Simulation summary

1. In2Te3 (No. 44): r2SCAN+rVV10 calculated VBM–CBM gap 0.56 eV [expt.: In2Te3 (sphalerite, high-temperature, F-43m): band gap = 1.0 eV (298 K, approximate)]